compound  space group  theory  result
BCl3  P63/m  LDA  attenuation length at a wavelength of 30.4 nm from time-dependent DFT 299.2 nm; attenuation length at a wavelength of 58.4 nm from time-dependent DFT 11.5 nm; 30.4 nm reflectivity calculated with time-dependent DFT 0.25 %; 58.4 nm reflectivity calculated with time-dependent DFT 7.4 %; 1/e absorption depth at 30.4 nm normalised to that at 58.4 nm 26.1
Li2CsP  Pmmn, no. 59  LDA  attenuation length at a wavelength of 30.4 nm from time-dependent DFT 182.8 nm; attenuation length at a wavelength of 58.4 nm from time-dependent DFT 17.9 nm; 30.4 nm reflectivity calculated with time-dependent DFT 0.16 %; 58.4 nm reflectivity calculated with time-dependent DFT 3.7 %; 1/e absorption depth at 30.4 nm normalised to that at 58.4 nm 10.2
IrTa6Si  Pm-3, no. 200  LDA  attenuation length at a wavelength of 30.4 nm from time-dependent DFT 5.8 nm; attenuation length at a wavelength of 58.4 nm from time-dependent DFT 8.8 nm; 30.4 nm reflectivity calculated with time-dependent DFT 3.96 %; 58.4 nm reflectivity calculated with time-dependent DFT 31.5 %
PaCl4  I41/amd  LDA  attenuation length at a wavelength of 30.4 nm from time-dependent DFT 58.7 nm; attenuation length at a wavelength of 58.4 nm from time-dependent DFT 9.4 nm; 30.4 nm reflectivity calculated with time-dependent DFT 0.62 %; 58.4 nm reflectivity calculated with time-dependent DFT 9.3 %; 1/e absorption depth at 30.4 nm normalised to that at 58.4 nm 6.2
Cr2C3N6  R-3c, no. 167  r²SCAN  attenuation length at a wavelength of 30.4 nm from time-dependent DFT 19.2 nm; attenuation length at a wavelength of 58.4 nm from time-dependent DFT 7.2 nm; 30.4 nm reflectivity calculated with time-dependent DFT 1.01 %; 58.4 nm reflectivity calculated with time-dependent DFT 11.9 %
RaHCl  P4/nmm, no. 129  LDA  attenuation length at a wavelength of 30.4 nm from time-dependent DFT 151.2 nm; attenuation length at a wavelength of 58.4 nm from time-dependent DFT 8.5 nm; 30.4 nm reflectivity calculated with time-dependent DFT 0.28 %; 58.4 nm reflectivity calculated with time-dependent DFT 14.9 %; 1/e absorption depth at 30.4 nm normalised to that at 58.4 nm 17.8
LiCl  P63/mmc  r²SCAN  attenuation length at a wavelength of 30.4 nm from time-dependent DFT 425.5 nm; attenuation length at a wavelength of 58.4 nm from time-dependent DFT 13.2 nm; 30.4 nm reflectivity calculated with time-dependent DFT 0.19 %; 58.4 nm reflectivity calculated with time-dependent DFT 6.7 %; 1/e absorption depth at 30.4 nm normalised to that at 58.4 nm 32.2
AlSi6P  R3m, no. 160  LDA  attenuation length at a wavelength of 30.4 nm from time-dependent DFT 244.6 nm; attenuation length at a wavelength of 58.4 nm from time-dependent DFT 90.1 nm; 30.4 nm reflectivity calculated with time-dependent DFT 0.16 %; 58.4 nm reflectivity calculated with time-dependent DFT 4.9 %; 1/e absorption depth at 30.4 nm normalised to that at 58.4 nm 2.7